Computed values

1. the gas-phase protolysis Mo(CH2CHCH2)Cp(CO)2 + (CH3)2NNH2 → Mo(CH3N(CH3)NH)Cp(CO)2 + CH3CHCH2: r2SCAN-D4//ωB97X-D3(BJ) (remark: the same calculation in ωB97M-V missed its lab check on activation energies) activation enthalpy at 298 K relative to the separated reactants on the singlet surface 90.1 kJ mol⁻¹
2. As2Se3 with an amorphous structure, reaction Se-Se + HF → Se-F + H-Se of one molecule with one Se-Se bond, d(Se–Se) = 2.35 Å, site selected for a low-lying TS, attacked Se (1 Se + 1 As), leaving Se (1 Se + 1 As, at 92° to the bond): r2SCAN on r2SCAN+rVV10 geometries (remark: the same calculation in r2SCAN+rVV10 missed its lab check on reaction energies; a learned potential made the glass; the attacked bond doesn't fully break) ΔrE relative to the infinitely separated molecule and glass, negative if exoergic 1.24 eV
3. an extra Mg atom in hydrogenated amorphous carbon (a-C:H) with 36% H, charge 0, mean over cells: PBEsol on r2SCAN geometries (remark: not checked against measurements; the glass is a bond-switching model; a lower path may be missing; the glass settles at the lowest site, which raises the barrier) Em for migration 10 Å away from the lowest-energy site 2.00 eV
4. In-Ga-Zn oxide (amorphous, 3:2:1 metal atomic ratio), In atom (bonded to 6 O; 3.13 Å from the defect) at interstitial H (charge -1; as a hydroxyl; nearest metals Zn at 2.4 Å, Zn at 2.6 Å, Ga at 2.7 Å, In at 2.7 Å and In at 3.0 Å): LAK on r2SCAN geometries (remark: such values missed their lab check, which had only other elements; a learned potential made the glass; metals trap two of the electrons, and in HSE06 such forms are almost never as stable as charge +1; includes a lasting rearrangement of the glass) C_Q(¹¹⁵In) 209 MHz